Computed values

revPBE gives MoSi₄W(100) (C2/m) (15.6 Å slab) a density of states within about 0.2 eV of the Fermi energy of 0.280 states/eV per atom.
PBE+D3(BJ) gives a sheet of MnGa2S4 (R3m) (1 layer) a density of states within about 0.2 eV of the Fermi energy of 0.309 states/eV per atom, a spin polarization P close to the Fermi level of 4.31 % and a largest local spin magnetic moment μ_spin of 3.828 Bohr magnetons.
GGA-PBE gives the (11-20) surface of WC-type NbN (P-6m2) (4.4 Å film) a density of states within about 0.2 eV of the Fermi energy of 0.840 states/eV per atom.
GGA-PBE gives As₄Mo₅(110) (I4/m) (6.8 Å slab) a density of states within about 0.2 eV of the Fermi energy of 0.871 states/eV per atom.
r²SCAN gives D023 zirconium trialuminide(100) (10.0 Å slab) a density of states within about 0.2 eV of the Fermi energy of 0.389 states/eV per atom.
GGA-PBEsol gives the (11-20) surface of Sc4CdPb (P-6m2) (5.0 Å film) a density of states within about 0.2 eV of the Fermi energy of 1.886 states/eV per atom.
LDA predicts that Co₂Fe₃Pt(110) (P4/mmm) (7.8 Å slab) has a density of states within about 0.2 eV of the Fermi energy of 0.920 states/eV per atom, a spin polarization P close to the Fermi level of -59.74 % and a largest local spin magnetic moment μ_spin of 3.026 Bohr magnetons.
LDA predicts that CSi₆Sn(112̄0) (R3m) (7.5 Å slab) has a density of states within about 0.2 eV of the Fermi energy of 0.214 states/eV per atom.
rSCAN predicts that a (001) surface slab of GeRuTi (~12 Å thick, indexed on the ordered crystal's axes, outermost Ti replaced by W) has a density of states within about 0.2 eV of the Fermi energy of 0.745 states/eV per atom.
PBE+D3(BJ) gives a 2D sheet of NbS₄Sb (P2/m) (2 layers thick) a density of states within about 0.2 eV of the Fermi energy of 0.180 states/eV per atom.
LDA predicts that O₄TiW(100) (I4̄m2) (7.8 Å slab) (remark: doubtful) has a density of states within about 0.2 eV of the Fermi energy of 0.135 states/eV per atom.
PBE+D3(BJ) predicts that a 2D sheet of SSeTi (P6₃mc) (1 monolayer) has a density of states within about 0.2 eV of the Fermi energy of 0.260 states/eV per atom.
LDA gives the (100) surface of ZrCoH3 (Cmcm) (3.5 Å film) a density of states within about 0.2 eV of the Fermi energy of 0.463 states/eV per atom, a spin polarization P close to the Fermi level of -24.76 % and a largest local spin magnetic moment μ_spin of 1.020 Bohr magnetons.
MS2 predicts that the (110) surface of Ta (Im-3m) (13.9 Å film) has a density of states within about 0.2 eV of the Fermi energy of 1.263 states/eV per atom.
GGA-PBE gives Ge₂Si₄Ta₃ (C2) a density of states within about 0.2 eV of the Fermi energy of 0.380 states/eV per atom.
r2SCAN+rVV10 gives gamma-CuTi-type AgZr(001) (19.6 Å slab) a density of states within about 0.2 eV of the Fermi energy of 0.867 states/eV per atom.